{"formula": "rutile-type ZrO2", "case": "Bi-for-Zr substitution (Bi_Zr), 1 in 8", "xc": "PBE", "remark": "doubtful: it includes the strain energy of another functional's geometry", "ΔE_sub [eV]": 8.38}
{"formula": "B3 AlP", "case": "Hg-for-Al substitution (Hg_Al), 1 in 27", "xc": "LDA", "remark": "doubtful: it includes the strain energy of another functional's geometry", "ΔE_sub [eV]": 2.40}
{"formula": "thenardite (Na2SO4)", "sg": "Fddd, no. 70", "case": "neutral missing Na atom (V_Na), 42-atom cell", "xc": "r²SCAN", "average nearest-neighbor outward relaxation at the defect site [Å]": 0.171, "maximum displacement of a host atom from its unrelaxed position [Å]": 0.351}
{"formula": "Cd2Zn8S8TeSe", "sg": "Pm, no. 6", "xc": "PET-MAD-S 1.6 (machine-learned potential)", "arithmetic mean of the Voigt and Reuss shear moduli [GPa]": 26.98, "isotropic Young's modulus in the Voigt–Reuss–Hill (VRH) scheme [GPa]": 71.18, "highest Γ-point phonon frequency of the simulation cell [cm⁻¹]": 340.9, "CdZn4S4Te–CdZn4S4Se mixing energy (R3m endmembers as reference) [meV/atom]": 0.845}